formula; case; method; remark; thermodynamically stable charge state for all Fermi levels in the In0.5Ga0.5As gap [e]
a Ga dangling bond (backed by two As and one O) with added Cl near the interface of Al2O3 on cation-terminated In0.5Ga0.5As(001); 0.3 Å into the In0.5Ga0.5As from interface 2, the lower cation-terminated (001) face of In0.5Ga0.5As against Al2O3; HISS; "one site in one model; shallow levels aren't counted; a lower structure may be missing; the passivant also bonds to other atoms"; 0.00